Crystal	Space group	Method	Result
TlCr3O8	P-3, trigonal	r2SCAN+U	distance to the convex hull 7 meV atom⁻¹; D_calc 4.57 g cm⁻³; ΔE_f with SOC -1.747 eV per atom
Ni2VTeSe2	P21/m	r2SCAN+rVV10	logarithmic volume derivative of the magnetic moment 2.16; K 25.5 GPa
Sc3Ir4P4	Immm, orthorhombic	r2SCAN	volume 15.1 Å³ per atom
Cs2NaRhCl6	Fm-3m, cubic	r2SCAN+rVV10	calculated minimum direct energy gap 1.70 eV
CsSnIF2	Pm, monoclinic	r2SCAN+rVV10	volume 32.0 Å³ per atom
Sc4GeP2	Cmcm, orthorhombic	r2SCAN	elastic stiffness constant C11 151 GPa; elastic stiffness constant C12 66.1 GPa; elastic stiffness constant C13 51.0 GPa; elastic stiffness constant C22 127 GPa; elastic stiffness constant C23 68.1 GPa; elastic stiffness constant C33 154 GPa
SrYPdSe3	Cmcm, orthorhombic	r2SCAN	average Bader volume per Sr atom 19.4 Å3; average Bader volume per Y atom 14.9 Å3; average Bader volume per Pd atom 20.4 Å3; average Bader volume per Se atom 31.3 Å3
Gd4Si2O7Se3	I41/amd, tetragonal	r2SCAN	distance to the convex hull 0.0 meV atom⁻¹; E_coh per atom 6.36 eV per atom; D_calc 6.83 g cm⁻³
La2AuAlTe5	Cmc21, orthorhombic	r2SCAN+rVV10	distance to the convex hull 59 meV atom⁻¹; E_coh per atom 4.34 eV per atom; D_calc 6.88 g cm⁻³; ΔE_f with SOC -1.162 eV per atom
Na2MnSb2S6	C2/m, monoclinic	r2SCAN	size of the spin moment per manganese atom with spin-orbit interaction included 3.62 Bohr magnetons; total spin mag. moment incl. SO coupling 3.46 μB per formula unit
RbMgMnCl5	C2/c, monoclinic	r2SCAN+U+rVV10	effective hole mass along a direction tilted 8° from the normal to the b–c plane 3.4 mₑ; m_h* (8° from c) 9.1 mₑ
CsCaYI6	P-31c, trigonal	r2SCAN+rVV10	formation energy per atom -1.72 eV per atom
FrY(SeO4)2	P-3, trigonal	r2SCAN	electric field gradient (EFG) V_zz at francium nuclei 13.7 ×10²¹ V/m²; asymmetry parameter of the electric field gradient at Fr 0.00; electric field gradient (EFG) V_zz at yttrium nuclei -1.84 ×10²¹ V/m²; asymmetry parameter of the electric field gradient at Y 0.00; electric field gradient (EFG) V_zz at selenium nuclei -6.14 ×10²¹ V/m²; asymmetry parameter of the electric field gradient at Se 0.00
Sc3Ag4Al4	Immm, orthorhombic	r2SCAN	unscreened plasma frequency 3.99 eV; rms Fermi velocity ⟨v_F²⟩^(1/2) 4.63 ×10⁵ m/s; λ × ρ_0 16.0 ×10⁻¹⁶ Ω m²; minimum unscreened plasma frequency 2.44 eV; ω_p,max 5.41 eV; resistivity × MFP along the best axis 9.84 ×10⁻¹⁶ Ω m²
V14MoRu	P4/mmm, tetragonal	r2SCAN	formation energy per atom -0.11 eV per atom
Sc2ZrFe4Si4	Immm, orthorhombic	r2SCAN	electronic density of states at the Fermi level N(E_F) 0.49 per eV per atom